Calculated properties

| compound | symmetry | functional | lowest optical phonon at the zone centre (negative if imaginary) [cm⁻¹] |
|---|---|---|---|
| HfZrTi2Se8 | C222 | DFT (PBEsol) | -66.28 |